Calculated properties

We ran LAK on r2SCAN geometries on a Ga atom (bonded to 4 O at 1.82 to 1.88 Å) in amorphous InGaZnO4 (cooled at 3 K/ps) (defect-free, quenched sample 4) (remark: such values missed their lab check; a learned potential made the glass) and found that its quadrupole interaction constant C_Q of the ⁷¹Ga nucleus is -15.1 MHz.